Calculated properties

* a-InGaZnO4 cooled at a rate of 3 × 10¹² K/s, In atom (with a share of the trapped electrons; neighbours O at 2.07, 2.14, 2.20, 2.28 and 2.43 Å; nearest metal In at 2.85 Å; 1.89 Å from the defect) at an O vacancy holding one H (charge -1; as H on metal; the missing O was bonded to 3 In; nearest metals In at 1.9 Å, In at 1.9 Å, In at 2.0 Å, Zn at 2.9 Å and Ga at 3.5 Å): r2SCAN ΔSCF (remark: not checked against measurements; a learned potential made the glass; metals trap two of the electrons, and in HSE06 such forms are almost never as stable as charge +1; includes a lasting rearrangement of the glass; without the cell's charged background, about 0.2 eV higher per unit of positive charge) indium 3d core-level binding energy minus its mean value in the film without defects -0.53 eV